First-principles data

## GaAl3N4 (space group Pm), 600 K
r²SCAN results
cubic forces at classical thermal displacements percent of harmonic: 18
four phonon percent of heat carrying phonons scattering: 5
tunnelling percent of conductivity: 0.00

## grossite CaAl4O7, 600 K
r²SCAN results
cubic forces at classical thermal displacements percent of harmonic: 19
four phonon percent of heat carrying phonons scattering: 17
tunnelling percent of conductivity: 31

## GaS2 (space group P-1), 600 K
r2SCAN+rVV10 results
cubic forces at classical thermal displacements percent of harmonic: 26
four phonon percent of heat carrying phonons scattering: 24
tunnelling percent of conductivity: 6

## RbCdPO4 (space group P2_1/m), 300 K
r²SCAN results
cubic forces at classical thermal displacements percent of harmonic: 14
four phonon percent of heat carrying phonons scattering: 21
tunnelling percent of conductivity: 20

## Ca6Al7O16 (space group I-43d), at 600 K
r²SCAN results
cubic forces at classical thermal displacements percent of harmonic: 23
four phonon percent of heat carrying phonons scattering: 7
tunnelling percent of conductivity: 37

## Ag3TaSe4 (space group P-43m), 300 K
r2SCAN+rVV10 results
cubic forces at classical thermal displacements percent of harmonic: 20
four phonon percent of heat carrying phonons scattering: 40
tunnelling percent of conductivity: 4

## ZnIn2CrO6 (space group P1), 600 K
r2SCAN+U results
cubic forces at classical thermal displacements percent of harmonic: 23
four phonon percent of heat carrying phonons scattering: 15
tunnelling percent of conductivity: 22

## CuB4O7 (space group Cmcm), 600 K
r²SCAN results
cubic forces at classical thermal displacements percent of harmonic: 14
four phonon percent of heat carrying phonons scattering: 7
tunnelling percent of conductivity: 8

## Cu3(PO4)2 (space group P-1), at 300 K
r²SCAN results
cubic forces at classical thermal displacements percent of harmonic: 15
four phonon percent of heat carrying phonons scattering: 16
tunnelling percent of conductivity: 6

## CeHf3O8 (space group P1), at 300 K
r²SCAN results
cubic forces at classical thermal displacements percent of harmonic: 12
four phonon percent of heat carrying phonons scattering: 5
tunnelling percent of conductivity: 9

## WTeSe (space group C2/m), 300 K
r2SCAN+rVV10 results
cubic forces at classical thermal displacements percent of harmonic: 14
four phonon percent of heat carrying phonons scattering: 2
tunnelling percent of conductivity: 0.00

## CoSbS3 (space group Pnma), 600 K
r²SCAN results
cubic forces at classical thermal displacements percent of harmonic: 23
four phonon percent of heat carrying phonons scattering: 20
tunnelling percent of conductivity: 14

## MgZnTe2 (space group Pmn2_1), 300 K
r2SCAN+rVV10 results
cubic forces at classical thermal displacements percent of harmonic: 22
four phonon percent of heat carrying phonons scattering: 18
tunnelling percent of conductivity: 1

## AgAlTeSe (space group Cc), 300 K
r2SCAN+rVV10 results
cubic forces at classical thermal displacements percent of harmonic: 21
four phonon percent of heat carrying phonons scattering: 25
tunnelling percent of conductivity: 10

## Ba2InTiS5 (space group Cmc2_1), 300 K
r2SCAN+rVV10 results
cubic forces at classical thermal displacements percent of harmonic: 20
four phonon percent of heat carrying phonons scattering: 9
tunnelling percent of conductivity: 10

## Pd2B (space group Pnnm), 300 K
r²SCAN results
cubic forces at classical thermal displacements percent of harmonic: 20
four phonon percent of heat carrying phonons scattering: 11
tunnelling percent of conductivity: 4

## BaAl4O7 (space group C2/c), at 600 K
r²SCAN results
cubic forces at classical thermal displacements percent of harmonic: 20
four phonon percent of heat carrying phonons scattering: 13
tunnelling percent of conductivity: 22

## K2PdBrCl3 (space group Amm2), 300 K
r2SCAN+rVV10 results
cubic forces at classical thermal displacements percent of harmonic: 23
four phonon percent of heat carrying phonons scattering: 12
tunnelling percent of conductivity: 16

## BeZnSn2As4 (space group I-42m), 300 K
r²SCAN results
cubic forces at classical thermal displacements percent of harmonic: 17
four phonon percent of heat carrying phonons scattering: 10
tunnelling percent of conductivity: 0.00

## BaNd2PtO5 (space group P4/mbm), 600 K
r²SCAN results
cubic forces at classical thermal displacements percent of harmonic: 22
four phonon percent of heat carrying phonons scattering: 19
tunnelling percent of conductivity: 32

## Zr2FePtBi2 (space group I-42d), 600 K
r²SCAN results
cubic forces at classical thermal displacements percent of harmonic: 19
four phonon percent of heat carrying phonons scattering: 6
tunnelling percent of conductivity: 6

## MgHf2O5 (space group Cmcm), at 600 K
r²SCAN results
cubic forces at classical thermal displacements percent of harmonic: 19
four phonon percent of heat carrying phonons scattering: 13
tunnelling percent of conductivity: 10

## Lu2O2S (space group P-3m1), 300 K
r²SCAN results
cubic forces at classical thermal displacements percent of harmonic: 14
four phonon percent of heat carrying phonons scattering: 4
tunnelling percent of conductivity: 1

## HoAlO3 (space group Pnma), at 300 K
r²SCAN results
cubic forces at classical thermal displacements percent of harmonic: 12
four phonon percent of heat carrying phonons scattering: 5
tunnelling percent of conductivity: 5